{"formula": "Ba2Cu4Sn3Bi", "sg": "P-4m2", "case": "+2% (100) biaxial strain", "xc": "HSE06", "strain energy [meV/atom]": 5.718, "average in-plane stress (tensile positive) [GPa]": 1.811}
{"formula": "NpPt", "sg": "Cmcm", "case": "+2% (001) biaxial strain", "xc": "PET-OMat-S (machine-learned potential)", "strain energy [meV/atom]": 3.287, "average in-plane stress (tensile positive) [GPa]": 1.213}
{"formula": "Au3InBi", "sg": "P3m1", "case": "+2% biaxial strain in the (0001) plane", "xc": "PET-OMat-S (machine-learned potential)", "strain energy [meV/atom]": 3.798, "average in-plane stress (tensile positive) [GPa]": 1.262}
{"formula": "cesium diuranate", "sg": "C2/m", "case": "+1.5% (001) biaxial strain", "xc": "r2SCAN", "strain energy [meV/atom]": 5.010, "average in-plane stress (tensile positive) [GPa]": 2.662}
{"formula": "Ca3PdGa3Ge2", "sg": "P-62m", "case": "+3% (0001) biaxial strain", "xc": "PET-OMAD-S (machine-learned potential)", "strain energy [meV/atom]": 11.21, "average in-plane stress (tensile positive) [GPa]": 2.695}
{"formula": "La2CuO4", "sg": "Cmce", "case": "+3% biaxial strain in the (001) plane", "xc": "SevenNet-l3i5 (machine-learned potential)", "strain energy [meV/atom]": 12.93, "average in-plane stress (tensile positive) [GPa]": 4.762}
{"formula": "CeRu2CP", "sg": "Cmcm", "case": "+2.25% (001) biaxial strain", "xc": "PET-OMat-S (machine-learned potential)", "strain energy [meV/atom]": 14.65, "average in-plane stress (tensile positive) [GPa]": 6.941}
{"formula": "In2Ga3AlAs6", "sg": "C222", "case": "+3% (001) biaxial strain", "xc": "PBEsol", "strain energy [meV/atom]": 12.00, "average in-plane stress (tensile positive) [GPa]": 2.541}
{"formula": "EuRh2", "sg": "Fd-3m", "case": "-2.4% biaxial strain in the (001) plane", "xc": "MACE-MPA-0 (machine-learned potential)", "strain energy [meV/atom]": 11.41, "average in-plane stress (tensile positive) [GPa]": -4.259}
{"formula": "Ba2UP2O10", "sg": "C2/m", "case": "+1.5% (100) biaxial strain", "xc": "r2SCAN", "strain energy [meV/atom]": 1.853, "average in-plane stress (tensile positive) [GPa]": 1.243}
{"formula": "Fe2CoNiGe8", "sg": "Immm", "case": "-1.6% (010) biaxial strain", "xc": "SevenNet-0 (machine-learned potential)", "strain energy [meV/atom]": 5.485, "average in-plane stress (tensile positive) [GPa]": -3.314}
{"formula": "MgCdZn4O6", "sg": "P3", "case": "-3% biaxial strain in the (0001) plane", "xc": "PBEsol", "strain energy [meV/atom]": 14.02, "average in-plane stress (tensile positive) [GPa]": -5.953}